First-principles data

Calculations on LiGaS2 in Pmn21 with r²SCAN yield a total-energy difference E − E(ordered I-42d) of 98.03 meV/atom.